GaCo3Sc4 (P4/mmm, No. 123); DFT (r2SCAN); density of electronic states at εF: 0.52 per eV per atom
U2PtCu3Si4 (P-4m2); DFT (r2SCAN); density of electronic states at εF: 0.39 per eV per atom
Rh2HfSc (P4/mmm, No. 123); DFT (r2SCAN); density of electronic states at εF: 0.65 per eV per atom
InTiPd2 (P4/mmm, No. 123); DFT (r2SCAN); density of electronic states at εF: 0.49 per eV per atom
Ni12SrSi6 (R-3m, No. 166); DFT (r2SCAN); density of electronic states at εF: 0.52 per eV per atom
Dy2Mn3Cu9P7 (P-6); DFT (r2SCAN); density of electronic states at εF: 0.065 per eV per atom
AlZnAu6Sr2 (C2/m, No. 12); DFT (r2SCAN); density of electronic states at εF: 0.36 per eV per atom
Zn2Au3Pd (C2/m, No. 12); DFT (r2SCAN); density of electronic states at εF: 0.28 per eV per atom
GaInAu2Sr (I-4m2, No. 119); DFT (r2SCAN); density of electronic states at εF: 0.48 per eV per atom
Bi8Pt5I3 (C2/m, No. 12); r2SCAN+rVV10; density of electronic states at εF: 0.24 per eV per atom
Sc3CoAg2 (Cmmm); DFT (r2SCAN); density of electronic states at εF: 0.64 per eV per atom
PdSrSb (P-6m2, No. 187); r2SCAN+rVV10; density of electronic states at εF: 0.49 per eV per atom
Zr5Sc3N8 (R-3m, No. 166); DFT (r2SCAN); density of electronic states at εF: 0.24 per eV per atom
Hf4CuAg (P4/mmm); DFT (r2SCAN); density of electronic states at εF: 0.50 per eV per atom
Ni3CuSe6 (R3, No. 146); DFT (r2SCAN); density of electronic states at εF: 0.50 per eV per atom
RhRuV6 (Cmmm, No. 65); DFT (r2SCAN); density of electronic states at εF: 0.75 per eV per atom
MnCuSrTe3 (P2_1/m, No. 11); r2SCAN+rVV10; density of electronic states at εF: 0.58 per eV per atom
In4Mg (P4/mmm, No. 123); DFT (r2SCAN); density of electronic states at εF: 0.38 per eV per atom
InAu5Cu6 (Cmmm, No. 65); DFT (r2SCAN); density of electronic states at εF: 0.29 per eV per atom
Ir2Y3Ge3 (Cmcm, No. 63); DFT (r2SCAN); density of electronic states at εF: 0.38 per eV per atom
ZnTi3CN (P-3m1, No. 164); DFT (r2SCAN); density of electronic states at εF: 0.42 per eV per atom
Pt2RhSr6 (P-31m, No. 162); DFT (r2SCAN); density of electronic states at εF: 0.45 per eV per atom
Ta4WSe10 (Cm); r2SCAN+rVV10; density of electronic states at εF: 0.20 per eV per atom
LaAuZn2Ge (Imm2); DFT (r2SCAN); density of electronic states at εF: 0.33 per eV per atom
AlV4GeC2 (P-6m2, No. 187); DFT (r2SCAN); density of electronic states at εF: 0.42 per eV per atom
ZnPtRuMn (F-43m, No. 216); DFT (r2SCAN); density of electronic states at εF: 0.59 per eV per atom
AlAuCuPd (F-43m, No. 216); DFT (r2SCAN); density of electronic states at εF: 0.31 per eV per atom
FeTi6P2 (P-62m, No. 189); DFT (r2SCAN); density of electronic states at εF: 0.66 per eV per atom
Ba4ONF2 (P2/m, No. 10); DFT (r2SCAN); density of electronic states at εF: 0.25 per eV per atom
Hf2TiIn (P4/mmm); DFT (r2SCAN); density of electronic states at εF: 0.35 per eV per atom
Y6PtTe3S2 (C2/m); r2SCAN+rVV10; density of electronic states at εF: 0.33 per eV per atom
Nb2La3P2N4 (I4/mmm, No. 139); DFT (r2SCAN); density of electronic states at εF: 0.20 per eV per atom